Relaxed structures from a DFT study of Ni on Ga's site at the Ga core of the 30° Shockley partial in GaAs (F-43m)

They can include metastable forms and reference structures, such as a clean host or a free molecule. Learned potentials proposed many of the starting structures, and made any amorphous part.

The defect in the dipole's cell (As288Ga287Ni, charge -1), relaxed in r2SCAN:
576
Lattice="21.4436 -19.6645 0.9696 20.3312 19.6645 -0.8532 0 0 16.0337" pbc="T T T"
As 12.493 9.404 -0.352
Ga 28.722 10.227 -0.287
As 17.198 6.132 -0.177
Ga 26.461 6.937 -0.197
As 19.489 9.393 -0.162
As 26.426 9.39 -0.207
Ga 14.827 10.22 -0.233
Ga 21.807 10.205 -0.156
As 14.847 12.681 -0.216
Ga 24.114 13.477 -0.154
As 21.917 2.849 -0.057
Ga 17.267 3.681 -0.108
Ga 24.224 3.664 -0.08
As 24.154 6.119 -0.142
Ga 19.52 6.939 -0.144
As 21.804 12.661 -0.127
Ga 17.178 13.495 -0.144
As 24.135 15.932 -0.083
As 17.237 15.952 -0.072
Ga 19.566 16.781 -0.038
As 12.973 -0.455 0.145
As 19.734 -0.417 0.077
Ga 15.221 0.414 0.061
Ga 22.04 0.396 0.065
Ga 12.989 -2.916 0.288
Ga 26.859 -2.869 0.255
As 29.29 -6.945 0.414
As 31.637 -3.613 0.427
Ga 10.729 -6.303 0.467
Ga 31.622 -6.08 0.517
As 10.758 -3.893 0.474
As 8.391 -7.003 0.593
Ga 6.098 -2.901 0.715
Ga 33.982 -2.811 0.847
As 6.137 -0.426 0.854
Ga 3.897 0.442 0.955
As 41.17 -0.417 1.062
Ga 38.857 0.41 1.092
As 34.12 -0.363 1.218
As 4.215 2.884 1.195
Ga 6.576 3.688 1.263
As 6.632 6.144 1.369
Ga 34.459 3.73 1.471
As 34.513 6.179 1.517
As 32.16 2.985 1.639
Ga 8.978 6.93 1.561
Ga 11.328 10.249 1.629
As 11.428 2.81 1.685
As 13.69 6.13 1.728
Ga 29.911 6.99 1.663
As 29.89 9.433 1.691
As 9.582 -0.619 1.763
Ga 13.746 3.674 1.804
As 27.623 6.13 1.798
Ga 16.019 6.947 1.81
As 15.999 9.403 1.785
As 22.963 9.386 1.845
Ga 18.325 10.216 1.837
Ga 25.272 10.201 1.806
As 25.262 12.653 1.832
As 25.387 2.85 1.93
As 18.44 2.855 1.922
Ga 20.754 3.667 1.936
Ga 27.688 3.669 1.854
As 20.684 6.12 1.87
Ga 22.998 6.932 1.862
As 18.334 12.673 1.864
Ga 20.654 13.49 1.884
Ga 23.018 16.777 1.946
As 30.014 -0.422 2.007
As 20.702 15.947 1.959
As 16.288 -0.415 2.122
As 23.221 -0.424 2.078
Ga 11.767 0.397 2.078
Ga 18.59 0.406 2.084
Ga 25.523 0.396 2.052
As 18.7 -16.793 2.174
Ga 21.016 -15.965 2.154
As 21.092 -13.508 2.239
As 21.044 -3.688 2.201
Ga 16.413 -2.868 2.221
Ga 23.358 -2.875 2.209
Ga 16.482 -12.678 2.296
Ga 23.413 -12.689 2.255
As 16.495 -10.225 2.327
As 23.442 -10.232 2.288
Ga 18.802 -9.41 2.286
Ga 25.767 -9.417 2.336
As 18.786 -6.956 2.274
As 25.763 -6.962 2.315
Ga 14.156 -6.158 2.349
Ga 21.098 -6.141 2.262
As 14.119 -3.703 2.307
As 28.051 -3.686 2.305
Ga 30.376 -2.828 2.35
Ga 28.09 -6.139 2.39
Ga 9.556 -3.008 2.405
Ga 32.149 0.646 2.364
As 30.447 -10.261 2.491
Ga 11.874 -9.443 2.459
As 11.861 -6.998 2.492
As 32.793 -6.945 2.553
Ga 7.233 -6.2 2.612
As 7.25 -3.755 2.665
Ga 7.491 0.416 2.741
Ga 35.132 -6.148 2.752
As 35.184 -3.691 2.828
Ga 37.536 -2.89 2.917
As 2.812 -0.421 2.956
Ga 0.518 0.42 3.001
As 37.772 -0.436 3.109
Ga 35.487 0.369 3.177
As 7.794 2.829 3.256
As 35.601 2.856 3.428
Ga 33.375 6.983 3.546
Ga 10.168 3.588 3.61
As 10.162 6.072 3.599
Ga 31.085 3.836 3.673
As 31.048 6.255 3.674
Ga 12.493 6.93 3.707
As 12.495 9.402 3.66
Ga 28.738 10.22 3.717
As 17.193 6.123 3.831
Ga 26.472 6.942 3.808
As 19.489 9.393 3.843
As 26.433 9.396 3.8
Ga 14.827 10.221 3.777
As 14.845 12.682 3.801
As 14.931 2.853 3.853
As 28.843 2.854 3.856
Ga 17.259 3.669 3.904
Ga 24.234 3.663 3.93
As 24.165 6.12 3.866
Ga 19.515 6.937 3.864
Ga 21.807 10.21 3.85
As 21.814 12.668 3.877
Ga 17.176 13.49 3.873
Ga 24.127 13.489 3.851
As 24.176 15.949 3.919
Ga 28.928 0.373 4.044
As 21.927 2.85 3.953
As 17.23 15.946 3.955
Ga 19.556 16.775 3.979
As 19.781 -0.418 4.085
As 26.639 -0.426 4.103
Ga 15.065 0.409 4.095
Ga 22.081 0.399 4.078
As 22.168 -16.784 4.152
Ga 17.561 -15.968 4.204
Ga 24.499 -15.954 4.172
As 17.581 -3.69 4.223
As 24.536 -3.693 4.237
Ga 19.885 -2.87 4.197
As 12.737 -0.435 4.2
As 17.63 -13.507 4.283
As 24.575 -13.499 4.262
Ga 19.938 -12.686 4.253
Ga 26.909 -12.685 4.331
As 19.96 -10.228 4.287
Ga 15.345 -9.415 4.344
Ga 22.276 -9.412 4.289
As 15.327 -6.964 4.338
As 22.264 -6.957 4.275
Ga 17.631 -6.142 4.28
Ga 24.586 -6.146 4.304
Ga 12.942 -2.884 4.3
Ga 26.858 -2.87 4.277
As 13.047 -10.243 4.43
As 26.947 -10.224 4.354
As 29.298 -6.936 4.421
As 31.659 -3.587 4.426
Ga 29.282 -9.407 4.467
Ga 10.67 -6.141 4.483
Ga 31.63 -6.067 4.516
As 10.637 -3.66 4.497
As 8.383 -6.994 4.601
Ga 6.164 -2.899 4.714
Ga 34.042 -2.845 4.842
As 6.406 -0.435 4.808
Ga 4.077 0.419 4.921
Ga 32.263 0.645 4.852
As 41.147 -0.424 5.105
As 34.396 -0.43 5.229
Ga 38.859 0.417 5.165
As 4.24 2.875 5.19
Ga 6.589 3.678 5.255
As 6.642 6.139 5.365
Ga 34.511 3.75 5.464
As 34.532 6.194 5.531
As 32.231 2.974 5.629
Ga 8.983 6.932 5.562
Ga 11.327 10.259 5.635
As 11.386 2.786 5.716
As 13.678 6.111 5.742
Ga 29.911 6.994 5.712
As 29.891 9.436 5.712
Ga 13.725 3.649 5.822
As 27.624 6.132 5.809
Ga 16.012 6.933 5.818
As 15.999 9.39 5.79
Ga 18.325 10.207 5.844
Ga 25.269 10.197 5.813
As 25.254 12.649 5.844
As 25.392 2.85 5.945
As 18.444 2.856 5.927
Ga 20.757 3.668 5.942
Ga 27.691 3.672 5.851
As 20.685 6.121 5.876
Ga 22.998 6.932 5.866
As 22.96 9.386 5.851
As 18.341 12.662 5.87
Ga 20.66 13.486 5.889
Ga 23.029 16.781 5.941
As 30.276 -0.343 6.013
As 20.714 15.943 5.96
As 16.311 -0.42 6.07
As 23.23 -0.42 6.114
Ga 18.606 0.407 6.06
Ga 25.535 0.397 6.112
As 18.706 -16.785 6.195
Ga 21.021 -15.956 6.169
As 21.05 -3.684 6.216
Ga 16.414 -2.872 6.215
Ga 23.366 -2.872 6.225
As 21.095 -13.499 6.25
Ga 16.5 -12.667 6.306
Ga 23.414 -12.675 6.266
As 16.502 -10.216 6.341
As 23.448 -10.219 6.297
Ga 18.81 -9.403 6.299
Ga 25.775 -9.404 6.347
As 18.789 -6.95 6.289
As 25.778 -6.946 6.323
Ga 14.161 -6.162 6.343
Ga 21.102 -6.137 6.275
As 14.121 -3.708 6.285
As 28.087 -3.657 6.312
Ga 11.627 0.386 6.272
Ga 11.876 -9.446 6.434
As 11.864 -7.002 6.432
Ga 28.109 -6.117 6.398
Ga 30.417 -2.78 6.355
As 30.449 -10.258 6.498
As 32.789 -6.932 6.562
Ga 7.225 -6.209 6.627
Ga 9.521 -3.005 6.621
As 7.222 -3.769 6.708
Ga 35.13 -6.146 6.772
As 35.177 -3.688 6.865
Ga 37.525 -2.876 6.94
As 2.869 -0.417 6.9
Ga 7.345 0.436 6.94
Ga 0.58 0.422 6.968
As 37.716 -0.416 7.167
As 9.514 -0.611 7.251
Ga 35.424 0.454 7.288
As 7.753 2.855 7.283
As 35.6 2.911 7.462
Ga 10.145 3.604 7.631
As 10.152 6.082 7.609
Ga 33.375 6.994 7.56
Ga 31.114 3.708 7.691
As 31.078 6.171 7.682
Ga 12.487 6.934 7.714
As 12.492 9.405 7.665
Ga 28.721 10.23 7.722
As 17.197 6.132 7.84
Ga 26.462 6.935 7.818
As 26.426 9.389 7.806
Ga 14.83 10.21 7.782
As 14.856 12.666 7.803
As 14.951 2.852 7.859
As 28.837 2.882 7.87
Ga 17.265 3.682 7.908
Ga 24.229 3.664 7.938
As 24.155 6.119 7.874
Ga 19.519 6.941 7.872
As 19.489 9.394 7.854
Ga 21.805 10.207 7.859
As 21.803 12.662 7.889
Ga 17.185 13.485 7.875
Ga 24.112 13.478 7.861
As 24.134 15.933 7.933
Ga 29.116 0.446 8.042
As 21.922 2.849 7.961
As 17.251 15.939 7.952
Ga 19.579 16.776 7.983
As 19.746 -0.413 8.101
As 26.785 -0.402 8.106
Ga 15.218 0.414 8.077
Ga 22.057 0.397 8.097
As 22.186 -16.782 8.155
Ga 17.576 -15.957 8.227
Ga 24.513 -15.953 8.172
As 17.567 -3.682 8.233
As 24.561 -3.676 8.246
Ga 19.875 -2.865 8.206
As 12.97 -0.455 8.161
As 17.638 -13.498 8.298
As 24.582 -13.498 8.263
Ga 19.946 -12.679 8.266
Ga 26.917 -12.692 8.333
As 19.969 -10.222 8.297
Ga 22.285 -9.404 8.299
As 15.314 -6.956 8.349
As 22.278 -6.948 8.284
Ga 17.621 -6.136 8.291
Ga 24.6 -6.131 8.313
Ga 12.988 -2.916 8.304
Ga 26.89 -2.854 8.288
As 13.028 -10.218 8.44
As 26.95 -10.228 8.361
Ga 15.337 -9.41 8.355
As 29.297 -6.933 8.432
As 31.648 -3.577 8.447
Ga 29.283 -9.406 8.476
Ga 10.728 -6.303 8.481
Ga 31.626 -6.057 8.53
As 10.756 -3.893 8.489
As 8.389 -7.001 8.605
Ga 6.096 -2.899 8.731
Ga 34.014 -2.8 8.866
As 6.135 -0.424 8.871
Ga 3.895 0.444 8.973
As 41.234 -0.426 9.092
Ga 38.947 0.411 9.141
As 34.194 -0.358 9.237
As 4.213 2.886 9.212
Ga 6.575 3.688 9.279
As 6.631 6.144 9.386
Ga 34.5 3.761 9.518
As 34.533 6.203 9.545
Ga 8.977 6.93 9.577
Ga 11.325 10.256 9.642
As 11.427 2.81 9.701
As 32.213 3.004 9.727
As 13.689 6.13 9.744
Ga 29.907 7.009 9.679
As 29.887 9.448 9.701
As 9.579 -0.619 9.777
Ga 13.744 3.675 9.82
As 27.624 6.137 9.813
Ga 16.018 6.946 9.828
As 15.999 9.401 9.804
Ga 25.272 10.202 9.82
As 25.261 12.654 9.847
As 18.438 2.857 9.937
As 25.392 2.851 9.947
Ga 27.686 3.678 9.887
As 20.683 6.122 9.886
Ga 22.997 6.934 9.877
As 22.962 9.388 9.86
Ga 18.325 10.213 9.855
As 18.336 12.669 9.886
Ga 20.656 13.487 9.904
Ga 20.752 3.67 9.95
As 20.705 15.943 9.983
Ga 23.02 16.775 9.967
As 16.284 -0.414 10.137
As 23.268 -0.413 10.1
Ga 11.764 0.397 10.093
Ga 18.585 0.408 10.098
Ga 25.592 0.4 10.098
As 18.726 -16.789 10.206
Ga 21.034 -15.958 10.178
As 21.056 -3.679 10.217
Ga 16.413 -2.867 10.237
Ga 23.373 -2.865 10.228
As 30.202 -0.361 10.151
As 21.102 -13.501 10.26
Ga 16.501 -12.662 10.319
Ga 23.421 -12.681 10.274
As 16.505 -10.212 10.346
As 23.45 -10.223 10.306
Ga 18.812 -9.4 10.304
As 18.794 -6.947 10.291
As 25.776 -6.948 10.333
Ga 21.107 -6.132 10.279
As 14.118 -3.701 10.323
As 28.086 -3.66 10.331
Ga 25.775 -9.406 10.354
Ga 14.156 -6.155 10.366
Ga 28.104 -6.118 10.411
Ga 9.554 -3.008 10.421
Ga 30.424 -2.803 10.411
As 30.446 -10.261 10.508
Ga 11.875 -9.436 10.476
As 11.861 -6.993 10.507
As 32.787 -6.937 10.569
Ga 7.232 -6.199 10.626
Ga 32.372 0.705 10.627
As 7.248 -3.754 10.681
Ga 35.132 -6.158 10.762
As 35.189 -3.711 10.839
Ga 7.489 0.416 10.759
Ga 37.541 -2.902 10.935
As 2.827 -0.424 10.984
Ga 0.539 0.418 11.039
As 37.825 -0.454 11.125
Ga 35.551 0.347 11.194
As 7.793 2.829 11.273
As 35.617 2.843 11.461
Ga 10.168 3.588 11.626
As 10.161 6.071 11.615
Ga 33.377 7.001 11.57
Ga 31.068 3.893 11.709
As 31.044 6.299 11.686
Ga 12.492 6.931 11.722
As 12.492 9.403 11.674
Ga 28.736 10.226 11.732
As 17.192 6.125 11.849
Ga 26.469 6.948 11.824
As 26.432 9.401 11.814
Ga 14.824 10.222 11.796
As 14.84 12.683 11.819
As 14.93 2.854 11.868
As 28.839 2.886 11.881
Ga 17.258 3.671 11.92
Ga 24.229 3.667 11.943
As 24.163 6.123 11.879
Ga 19.515 6.938 11.882
As 19.49 9.393 11.862
Ga 21.808 10.209 11.868
As 21.815 12.666 11.896
Ga 17.172 13.487 11.893
Ga 24.128 13.487 11.869
As 24.178 15.947 11.939
As 21.924 2.853 11.964
As 17.226 15.94 11.979
Ga 19.552 16.772 12.001
As 19.779 -0.416 12.092
As 26.742 -0.395 12.146
Ga 15.062 0.411 12.109
Ga 22.078 0.401 12.079
As 22.175 -16.784 12.177
Ga 17.564 -15.967 12.23
Ga 24.503 -15.954 12.193
As 17.582 -3.687 12.238
Ga 19.886 -2.867 12.21
As 12.735 -0.434 12.216
Ga 29.077 0.422 12.176
As 17.636 -13.505 12.305
As 24.576 -13.5 12.282
Ga 19.942 -12.683 12.273
Ga 26.908 -12.687 12.349
As 19.964 -10.224 12.305
Ga 22.28 -9.406 12.306
As 22.271 -6.95 12.292
Ga 17.633 -6.139 12.296
Ga 24.594 -6.134 12.322
As 24.552 -3.679 12.253
Ga 12.941 -2.883 12.316
Ga 26.878 -2.849 12.302
As 13.049 -10.229 12.446
As 26.944 -10.228 12.372
Ga 15.348 -9.406 12.362
As 15.329 -6.958 12.354
As 29.291 -6.944 12.44
Ga 29.278 -9.411 12.485
Ga 10.67 -6.139 12.499
Ga 31.616 -6.072 12.54
As 10.636 -3.658 12.513
As 31.644 -3.608 12.475
As 8.382 -6.989 12.616
Ga 6.166 -2.901 12.734
Ga 34.017 -2.837 12.824
As 6.412 -0.437 12.83
Ga 4.083 0.416 12.947
As 34.134 -0.4 13.032
Ni 32.162 0.658 12.985
As 41.143 -0.428 13.133
Ga 38.848 0.405 13.196
As 4.243 2.873 13.211
Ga 6.591 3.677 13.274
As 6.642 6.137 13.382
Ga 34.42 3.727 13.46
As 34.517 6.179 13.544
As 32.163 2.875 13.572
Ga 8.983 6.929 13.579
As 11.386 2.786 13.733
Ga 29.904 7.012 13.73
As 29.886 9.45 13.729
Ga 11.326 10.253 13.651
Ga 13.726 3.65 13.838
As 13.678 6.113 13.758
As 27.617 6.145 13.825
Ga 16.011 6.936 13.837
As 15.996 9.394 13.81
Ga 25.271 10.197 13.831
As 18.443 2.856 13.942
Ga 27.672 3.688 13.87
As 20.685 6.122 13.893
Ga 22.999 6.932 13.883
As 22.961 9.385 13.869
Ga 18.324 10.207 13.863
As 25.256 12.648 13.862
As 18.339 12.663 13.89
Ga 20.659 13.485 13.908
As 25.377 2.852 13.956
Ga 20.756 3.669 13.956
As 20.712 15.941 13.98
Ga 23.028 16.779 13.96
As 16.309 -0.419 14.083
As 23.208 -0.423 14.11
As 30.418 -0.328 14.149
Ga 18.603 0.407 14.069
Ga 25.506 0.395 14.093
As 18.705 -16.795 14.218
Ga 21.017 -15.961 14.192
As 21.045 -3.687 14.23
Ga 16.414 -2.872 14.23
Ga 23.36 -2.873 14.234
As 21.091 -13.505 14.27
Ga 16.483 -12.674 14.321
Ga 23.409 -12.681 14.284
As 23.442 -10.226 14.314
Ga 18.805 -9.407 14.315
As 18.787 -6.953 14.304
As 25.768 -6.957 14.341
Ga 21.099 -6.14 14.29
As 14.121 -3.706 14.301
As 28.077 -3.675 14.332
Ga 11.629 0.386 14.291
As 16.498 -10.22 14.357
Ga 25.767 -9.412 14.364
As 11.864 -6.998 14.449
Ga 14.161 -6.159 14.36
Ga 28.096 -6.127 14.416
Ga 30.392 -2.756 14.4
As 30.447 -10.262 14.514
Ga 11.874 -9.44 14.452
As 32.783 -6.942 14.578
Ga 7.227 -6.212 14.647
Ga 9.523 -3.006 14.639
As 7.225 -3.771 14.727
Ga 35.117 -6.132 14.784
As 35.152 -3.672 14.868
Ga 37.497 -2.869 14.948
As 2.864 -0.418 14.923
Ga 0.57 0.417 14.993
Ga 7.35 0.436 14.96
As 37.582 -0.403 15.141
Ga 35.219 0.436 15.173
As 9.517 -0.612 15.271
As 7.756 2.855 15.302
As 35.544 2.885 15.448
Ga 10.147 3.605 15.649
Ga 31.091 3.702 15.606
As 10.153 6.082 15.627
Ga 33.359 6.989 15.566
As 31.064 6.168 15.689
Ga 12.489 6.933 15.732
As 14.952 2.852 15.876
As 28.813 2.868 15.869
Ga 28.984 0.405 15.955
As 26.684 -0.422 16.097
As 22.184 -16.787 16.175
Ga 17.53 -15.978 16.229
Ga 24.512 -15.957 16.191
As 17.564 -3.685 16.249
Ga 19.871 -2.868 16.22
As 17.618 -13.514 16.31
As 24.58 -13.502 16.28
Ga 19.929 -12.692 16.281
As 19.958 -10.233 16.313
Ga 22.274 -9.415 16.316
As 22.265 -6.96 16.301
Ga 17.618 -6.14 16.306
Ga 24.586 -6.145 16.328
As 24.537 -3.693 16.26
Ga 26.914 -12.697 16.35
As 26.945 -10.235 16.378
Ga 15.332 -9.413 16.369
As 15.311 -6.959 16.366
As 13.024 -10.222 16.455
Ga 29.279 -9.414 16.492
